DFT results

linear response in r2SCAN run on MgNbB4 (P6/mmm), spin-orbit: if heavy finished: λ_e-ph = 0.57
Boltzmann equation in r2SCAN, with Ba's mass set to 40 run on Ba2CrOsO6 (Fm-3m), temperature: 300, mass of: Ba, mass: 40.0 (remark: without scattering by spins) finished: b-axis lattice thermal conductivity at 300 K (BTE, r2SCAN) with the atomic mass of one element changed = 11.49 W/(m K), c-axis lattice thermal conductivity at 300 K from the Boltzmann transport equation in r2SCAN with the atomic mass of one element altered = 11.49 W/(m K)
r²SCAN run on Ba2Zr7O16 (#148) finished: V/N = 13.2 Å³/atom
r²SCAN run on LiCa3La3Mg6Au8Te6 (#129) finished: shear modulus G = 26 GPa, E = 68 GPa
r2SCAN+rVV10, from the Fermi surface run on YPdSi2 (#63) finished: mean free-carrier plasma frequency ω_pl = 4.09 eV
r²SCAN run on WPt (Pmma), (111) surface finished: E_vac − E_F = 4.94 eV
r²SCAN run on CsHf2Zr4Si3Te6 (#12) finished: calculated E_g = 0.00 eV
r2SCANh, of the electrons alone, at long wavelengths run on YMg5Al9C10 (#8) finished: birefringence = 0.238, refraction index = 2.754